Ba2As2Se5 in P21, neutral Ba self-interstitial, vs. pure elements, 36 atoms/cell
functional: SevenNet-0 (machine-learned potential)
E_f: -2.5 eV

W3GeSi5 in Fmm2
functional: DFT-PBEsol
average DOS within approximately ±0.4 eV of the Fermi level: 0.152 states/eV per atom

In4Ga3As7 in P1, neutral Ga on the As site (next to 1 Ga and 3 In), vs. pure elements, 28 atoms/cell
functional: MACE-MPA-0 (machine-learned potential)
E_f: 1.1 eV

Pb2SnSe2Te in I4/mmm
functional: DFT (LDA)
a-axis lattice constant: 4.305 Å
length of lattice vector c: 18.27 Å
D_calc: 8.028 g/cm³
mean nearest-neighbor separation: 2.996 Å
closest atom–atom distance: 2.960 Å

ordered InP0.6As0.4 in R3m
functional: PET-MAD-S 1.6+D3(BJ) (machine-learned potential)
c44: 23.81 GPa

Mg2ZnSTe2 in P3m1, (11-20) surface plane, t_film = 4.3 Å
functional: HSE06@PBE
calculated energy band gap: 3.3 eV

ordered Sc0.6Al0.4N in I4/mmm, (1 1 0) surface plane, t_film = 8.7 Å
functional: DFT-PBEsol
mean nearest-neighbor separation: 2.068 Å
film thickness t from the outermost nuclear positions: 6.574 Å
closest atom–atom distance: 1.981 Å

In4Ga19GeAs24 in P3m1
functional: DFT-r2SCAN
a-axis lattice constant: 8.126 Å
length of lattice vector c: 20.04 Å

InGa4Al3Sb6As2 in Pm, neutral missing Sb atom (site 6 of 6), 32 atoms per supercell
functional: DFT-PBEsol
mean radial shift ⟨Δr⟩ of the defect's first neighbours (negative if inward): -0.260 Å
maximum atomic displacement in the host lattice: 0.772 Å

SrBiSbO6 in P312, (11-20) surface, 8.2 Å film
functional: DFT-PBEsol
surface energy: 1.1 J/m^2

ordered Mg0.375Zn0.625O in Cm, Ag at the Zn position (site 4 of 4), 1/10 substitution
functional: r²SCAN+D3(BJ)
substitution energy E_sub: 4.3 eV

Au2Cu5 in C2/m
functional: EAM (force field)
remark: doubtful: it relaxed to a cell whose proportions differ from the given one's by over 8%; without LO-TO splitting
highest optical phonon frequency at Γ: 259 cm^-1